Simulation summary

At the HSE06 ΔSCF on r²SCAN+rVV10 geometries level, a surface Zn atom (bonded to 3 O, and to Si of the adsorbate; 0.3 Å above the adsorbate-free surface's top heavy atom) beside the adsorbed product of the step Si2Cl6 → SiCl3* + SiCl3* (SiCl3 = trichlorosilyl) on bare wurtzite ZnO(10-10) (coverage 0.75 per nm²) (remark: its lab check passed, but had no case like this; the product may have lower forms) shows a core-level Zn 2p3/2 binding-energy shift (relative to the substrate's own line) of 0.79 eV.